Computed values

At the r2SCAN + T-matrix and Boltzmann transport level, the C_O defect in β-Ga2O3 (3-coordinated O site (2 tetrahedral Ga neighbours), q = -1, spin-polarized with 1 unpaired electron, phonon–free-carrier scattering excluded, N_defect = 1×10²⁰ cm⁻³) (remark: this method missed its lab check on dopants that give free carriers; the defect's scattering is probably a little low; leaves out scattering by the defect's spin or reorientation) shows an avg. phonon-defect relaxation rate 1/τ_def (f = 1.5 THz) of 0.33 ns⁻¹, an avg. phonon-defect relaxation rate 1/τ_def (f = 2 THz) of 1.4 ns⁻¹, an avg. phonon-defect relaxation rate 1/τ_def (f = 3 THz) of 12 ns⁻¹, an avg. phonon-defect relaxation rate 1/τ_def (f = 4 THz) of 38 ns⁻¹ and an avg. phonon-defect relaxation rate 1/τ_def (f = 6 THz) of 37 ns⁻¹.

According to r2SCAN meta-GGA, an unsupported (112) film with a thickness of 2.35 nm, made of Al3Hf in I4/mmm (D0_22, 10 atomic layers thick, T = 300 K, transport along [11-1]) (remark: not checked against measurements) has a ballistic conductance per unit width for a Fermi level shift of -0.2 eV of 10.9 G₀/nm, a ballistic conductance per unit width for a Fermi level shift of -0.1 eV of 10.7 G₀/nm, a ballistic conductance per unit width for a Fermi level shift of +0.1 eV of 10.0 G₀/nm and a ballistic conductance per unit width for a Fermi level shift of +0.2 eV of 9.39 G₀/nm.

At the GGA-PBEsol level, ZrSi2 in Cmcm (C49 structure with c < a < b, stretched along [010], all other stresses fully relaxed) (remark: not checked against measurements) shows an ε_eng at peak tensile stress of 21.2 %.

At the r2SCAN+rVV10 level, isolated Sb atom on a suspended pristine InSe monolayer (at its most stable site) shows a distance of the atom from the monolayer mid-plane of 0.00 Å, an atoms-in-molecules (AIM) charge on Sb of -0.54 e, a Hirshfeld spin population of Sb, N↑ − N↓ of 0.58 Bohr magnetons, a total magnetization of 1 Bohr magnetons and a minimum Sb–In distance of 2.69 Å.

At the ωB97M-V/SMD//B3LYP-D4 with 12 explicit outer waters and a learned potential's vibrations level, the aqueous conversion of [Ti(C6H4O2)(OH)(H2O)4]⁺ (pentagonal bipyramidal, singlet, ligand bound by 2 phenolic O) to [Ti(C6H5O2)(OH)2(H2O)3]⁺ (octahedral, singlet, ligand bound by 1 phenolic O, protonated at phenolic O) (balanced by liquid water; ligand, in any protonation state: catecholate) (remark: not checked against measurements; unsure by about 10 kJ/mol) shows a standard-state Gibbs free energy change (25 °C) of 9.0 kJ mol⁻¹.

According to r2SCAN+rVV10, N adatom defect on a suspended 1T-HfSe2 monolayer (remark: the same atoms are lower as another defect; such values missed their lab check) has an ε(0/+) − Ev of 0.08 eV, an Ec − ε(0/+) of 0.88 eV and a (+1/0) charge transition level relative to the vacuum level of -5.82 eV.

According to r2SCAN+rVV10 on rev-vdW-DF2 geometries, an ordered monolayer of the carboxylic acid C19H38O2 (R-COOH → RCOO* + H*, R = octadecyl, H* on a surface anion) on clean GaN(10-10) surface (molecular coverage 4.06 nm⁻², 2 per periodic cell) (remark: this kind of calculation missed its lab check; such changes were mostly too negative) has a coating-induced work function change Δφ from the vacuum level shift under flat-band conditions of -0.98 eV.

At the LC-ωPBE-D3(BJ)/SMD//B3LYP-D4 level, the aqueous reaction of HF2⁻ and NH4⁺ with Si(NHSiH3)F2-NHSiH3 (a model cluster for Si3N4) that breaks the Si–N bond (with 3 extra water molecules treated explicitly, 1 mol L⁻¹ preassembled etchant, via an associative pathway) (remark: this method missed its lab check; the change with temperature is unreliable; ωB97M-V's Si-N barriers are far below those from measured etch rates) shows a lg(k/s⁻¹) per bond from Eyring theory at 80 °C and c(preassociated etchant) = 1 mol/L of 5.8.

According to RPBE + harmonic transition-state theory on rescaled r2SCAN geometries and vibrations, S_i migration in VSi2 in P6222 (kick-out of Si by S, fastest direction within the (001) plane, 1 bar each of H2S and H2, dilute limit, no compound formation) (remark: not checked against measurements; an unconverged hop may be higher; reaching this path from the most stable site may cost more) has a base-10 logarithm of the permeability in atoms per meter per second at 100 °C of -60.1, a base-10 logarithm of the permeability in atoms per meter per second at 400 °C of -24.8 and a base-10 logarithm of the permeability in atoms per meter per second at 800 °C of -8.4.

At the r2SCAN meta-GGA level, an In atom (bonded to 6 O; 2.61 Å from the defect) at interstitial H (charge -1; as a hydroxyl; nearest metals In at 2.6 Å, In at 2.6 Å, In at 2.7 Å, In at 2.7 Å and In at 3.1 Å) in a-In-Ga-O (cation ratio In:Ga = 3:1) (remark: not checked against measurements; a learned potential made the glass; metals trap two of the electrons, and in HSE06 such forms are almost never as stable as charge +1; includes a lasting rearrangement of the glass; without the cell's charged background, about 0.2 eV higher per unit of positive charge; with the core hole its sign may differ) shows an initial-state In 1s core-level binding energy shift relative to the In average in the defect-free film of 0.05 eV and a defect-induced initial-state shift in the In 1s binding energy of the same atom of 0.20 eV.

At the binary-encounter-Bethe (BEB) theory on G0W0 levels//ωB97X-D3(BJ) level, gaseous GaH2(NHtBu) (name: (tert-butylamido)dihydridogallium) (remark: not checked against measurements) shows a 70 eV total electron ionisation (EI) cross-section of 18.1 Å², a 100 eV total electron ionisation (EI) cross-section of 17.6 Å², a 200 eV total electron ionisation (EI) cross-section of 14.1 Å², a 500 eV total electron ionisation (EI) cross-section of 8.50 Å² and a 1000 eV total electron ionisation (EI) cross-section of 5.25 Å².

According to r2SCAN+rVV10//rev-vdW-DF2, the reaction SiCl2F2* → SiClF2* + Cl* on Co/Si-terminated CoSi2(110) (remark: not checked against measurements) has a reaction energy for separately adsorbed reactants and products of -0.91 eV.

At the rev-vdW-DF2 level, the band of the rock of CH3 bonded to Al (mixed with the Al-C stretch of CH3 bonded to Al; 2 modes per cell) at the reacting site after the step AlMe3 → AlMe2* + Me* on bare Rh(111) surface (cell area 1.0 nm²) (remark: not checked against measurements; the product may have lower forms) shows an out-of-plane IR intensity per cell of 6.7 km/mol.

According to rev-vdW-DF2, the reaction Ti(N(CH3)2)3(Cp)* → Ti(CH3NCH2)(N(CH3)2)2(Cp)* + H* on Si/Ti-terminated C54-TiSi2(131) (axes a < b < c) (remark: this method puts whole depositions too far uphill; an adsorbate's ring lies on the surface, and has nearly left its metal; a bond is so stretched that an adsorbate may be little more than its pieces) has a reaction energy for separately adsorbed reactants and products of -0.46 eV.

According to HISS, a V_Zn-Ag_Zn pair in ZnO (overall spin moment 0 μB when the defect charge is -1, 1 μB when it is -2) (remark: a lower electronic state was found; such values missed their lab check) has a spectral width of the emission at T = 0 K (e⁻ capture, initial q = -1) of 0.45 eV and a PL band width W(0 K) for hole capture by the -2 state of 0.39 eV.

At the HSE06 ΔSCF on r2SCAN+rVV10 geometries level, an Al atom (bonded to 3 O and Al of the surface) of the adsorbed product of the step O-H* + (O)2AlEt* → (O)3Al* + C2H6 (earlier: AlEt3 monomer binds at O-H and loses Et as C2H6, then the grafted group loses Et as C2H6 to another O-H) on hydroxylated α-Al2O3(0001) slab carrying 15.3 bridging OH groups per square nanometer of surface (areal coverage of 0.73 per square nanometer) (remark: not checked against measurements; the product may have lower forms) shows an Al 2p3/2 core-level shift (CLS) referenced to Al with 3 bonded C neighbors in the isolated AlEt3 molecule of -1.51 eV.

According to RPBE at r2SCAN's lattice, a C_Si-C_Si pair in 3C-SiC (3C polytype, charge +1, Cs symmetry, local vibrational mode: the 3rd highest of 5, mostly of atoms other than the defect's C and C, in a phonon gap) (remark: its lab check passed, but had no case like this) has a harmonic vibrational frequency of 705 cm^-1.

At the one-shot HSE06 on r2SCAN+rVV10 orbitals and geometries level, a free-standing wurtzite (P6_3mc) AlN(11-20) slab with 10 cation layers (each surface carrying 4 added H2O per 27 Å²) (remark: not checked against measurements) shows a total energy minus the energies of bulk wurtzite (B4, P63mc) and isolated H2O at 0 K of -382.0 meV per cation.

According to r2SCAN meta-GGA, InAs in F-43m (sheared along [11-2] on (111) with all other stress components relaxed to a constant 2 GPa hydrostatic tension, stress and strain in excess of their hydrostatic values) has an enthalpy change on shearing to 21% strain at constant pressure of 74.2 meV per atom, an enthalpy change on shearing to 24.5% strain at constant pressure of 97.0 meV per atom, an enthalpy change on shearing to 28% strain at constant pressure of 121.7 meV per atom, an enthalpy change on shearing to 31.5% strain at constant pressure of 147.8 meV per atom, an enthalpy change on shearing to 35% strain at constant pressure of 175.0 meV per atom and an enthalpy change on shearing to 38.5% strain at constant pressure of 203.2 meV per atom.

At the r2SCAN meta-GGA level, LiRh3 in Imm2 (remark: not checked against measurements) shows a Li s-state weight in the summed PDOS at EF of 1 %, a Rh s-state weight in the summed PDOS at EF of 5 %, a Rh p-orbital share of the PDOS at EF of 2 % and a Rh-d fraction of the projected DOS at the Fermi energy of 92 %.

According to B3LYP-D4/C-PCM, the first reaction intermediate for F⁻(aq) cleaving the Si-Si bond of Si(SiH3)(OH)2-SiH3 (a silicon cluster model) (2 further explicit waters, etchant at 1 mol/L, associative path; at this point: adduct) has a Si–Si(leaving group) distance of 2.360 Å, a Si–F bond distance (new bond) of 1.825 Å and a ∠(new bond, bond to LG) of 86 deg.

At the TASK level, an O vacancy with 2 N in place of 2 O beside it near the interface of amorphous Al2O3 on amorphous InGaZnO4 (0.2 Å into the amorphous InGaZnO4 from interface 1) (remark: one site in one model; shallow levels aren't counted; involves a charge at which two N have bonded as N2 or its anion; the defect moves or rebonds away from this site; includes a wider rearrangement of the stack; its depth differs with its charge) shows an equilibrium charge state for EF = E_VBM of a-InGaZnO4 of 6 e.

At the r2SCAN+rVV10 level, one N2 molecule on free-standing monolayer 1H-MoS2 with a vacancy of one Mo and all its six S neighbours (remark: the empty opening is metastable; the gas bonds to the opening on its way, and may stay there; the molecule can also react with the sheet) shows a zero-point energy correction at the permeation transition state relative to the free gas of 0.028 eV.

At the ωB97X-D3(BJ) level, the transition state of the gas-phase protolysis Ni(CH2CHCH2)Cp + HN(CH3)2 → Ni(N(CH3)2)Cp + CH3CHCH2 (triplet pathway) shows an unsigned imaginary frequency νi of 1354 cm^-1, a Hirshfeld charge of the first reactant fragment of 0.04 e and an α minus β electron population on the first reactant's atoms of 1.86.